{"compound": "InGaSSe", "space_group": "R3m", "method": "PBEsol+D3(BJ)", "calculated smallest direct gap [eV]": 0.514}
{"compound": "lanthanum yttrium oxide", "space_group": "P21/m, no. 11", "system": "(010) surface, 5.7 Å thick", "method": "PBE0@PBE", "calculated smallest direct gap [eV]": 4.785}
{"compound": "Al2CS", "space_group": "P3m1, no. 156", "system": "(11-20) surface, 5.2 Å thick", "method": "DFT (PBE)", "calculated smallest direct gap [eV]": 0.832}
{"compound": "CdAl2HfO6", "space_group": "P-3m1, no. 164", "method": "HSE06@PBE", "calculated smallest direct gap [eV]": 3.412}